Within G0W0 from r2SCAN (with r2SCAN's spin-orbit coupling added), Zn₅BeSe₄Br₄ [No. 111] is found to have a calculated min. direct gap (G0W0, incl. SOC) of 4.10 eV and a calculated energy of the minimum direct gap above E_g in G₀W₀ with SO coupling of 0.00 eV.
Within G0W0 from r2SCAN (with r2SCAN's spin-orbit coupling added), SrMgBeAl2N4 [P2/m] is found to have a calculated min. direct gap (G0W0, incl. SOC) of 4.61 eV and a calculated energy of the minimum direct gap above E_g in G₀W₀ with SO coupling of 0.09 eV.
Within G0W0 from r2SCAN, MgSi₃P₂ [No. 119] is found to have a calculated min. direct gap (G0W0, incl. SOC) of 1.00 eV and a calculated energy of the minimum direct gap above E_g in G₀W₀ with SO coupling of 0.00 eV.
Within G0W0 from r2SCAN (with r2SCAN's spin-orbit coupling added), NaBi₄Mg₂O₄F₉ [No. 36] is found to have a calculated min. direct gap (G0W0, incl. SOC) of 4.77 eV and a calculated energy of the minimum direct gap above E_g in G₀W₀ with SO coupling of 0.01 eV.
Within G0W0 from r2SCAN (with r2SCAN's spin-orbit coupling added), Zn2BeSe2Br2 [P-4m2] is found to have a calculated min. direct gap (G0W0, incl. SOC) of 4.73 eV and a calculated energy of the minimum direct gap above E_g in G₀W₀ with SO coupling of 0.00 eV.
TlGeTe₂ [No. 14] was studied in G0W0 from r2SCAN (with r2SCAN's spin-orbit coupling added), where its calculated min. direct gap (G0W0, incl. SOC) equals 1.23 eV and its calculated energy of the minimum direct gap above E_g in G₀W₀ with SO coupling equals 0.24 eV.
KNbO3 [Amm2] was studied in G0W0 from r2SCAN (with r2SCAN's spin-orbit coupling added), where its calculated min. direct gap (G0W0, incl. SOC) equals 4.48 eV and its calculated energy of the minimum direct gap above E_g in G₀W₀ with SO coupling equals 0.93 eV.
KInP [No. 12] was studied in G0W0 from r2SCAN (with r2SCAN's spin-orbit coupling added), where its calculated min. direct gap (G0W0, incl. SOC) equals 1.66 eV and its calculated energy of the minimum direct gap above E_g in G₀W₀ with SO coupling equals 0.31 eV.
Within G0W0 from r2SCAN (with r2SCAN's spin-orbit coupling added), pyrite-type SnO2 [Pa-3] is found to have a calculated min. direct gap (G0W0, incl. SOC) of 3.01 eV and a calculated energy of the minimum direct gap above E_g in G₀W₀ with SO coupling of 0.10 eV.
AgBiP₂Se₆ [No. 149] was studied in G0W0 from r2SCAN (with r2SCAN's spin-orbit coupling added), where its calculated min. direct gap (G0W0, incl. SOC) equals 1.81 eV and its calculated energy of the minimum direct gap above E_g in G₀W₀ with SO coupling equals 0.00 eV.
L21 Ru₂TiSn was studied in G0W0 from r2SCAN (with r2SCAN's spin-orbit coupling added), where its calculated min. direct gap (G0W0, incl. SOC) equals 0.27 eV and its calculated energy of the minimum direct gap above E_g in G₀W₀ with SO coupling equals 0.16 eV.
Within G0W0 from r2SCAN (with r2SCAN's spin-orbit coupling added), KHgSbTe3 [Pmn21] is found to have a calculated min. direct gap (G0W0, incl. SOC) of 1.69 eV and a calculated energy of the minimum direct gap above E_g in G₀W₀ with SO coupling of 0.00 eV.
Within G0W0 from r2SCAN, AlBO₃ [No. 15] is found to have a calculated min. direct gap (G0W0, incl. SOC) of 8.57 eV and a calculated energy of the minimum direct gap above E_g in G₀W₀ with SO coupling of 0.00 eV.
Within G0W0 from r2SCAN (with r2SCAN's spin-orbit coupling added), CsIn₃Sb₂Te₂ [No. 119] is found to have a calculated min. direct gap (G0W0, incl. SOC) of 0.84 eV and a calculated energy of the minimum direct gap above E_g in G₀W₀ with SO coupling of 0.00 eV.
Within G0W0 from r2SCAN (with r2SCAN's spin-orbit coupling added), YI3 [R-3c] is found to have a calculated min. direct gap (G0W0, incl. SOC) of 4.27 eV and a calculated energy of the minimum direct gap above E_g in G₀W₀ with SO coupling of 0.11 eV.
Within G0W0 from r2SCAN (with r2SCAN's spin-orbit coupling added), In₇As₅S₃ [No. 8] is found to have a calculated min. direct gap (G0W0, incl. SOC) of 0.53 eV and a calculated energy of the minimum direct gap above E_g in G₀W₀ with SO coupling of 0.00 eV.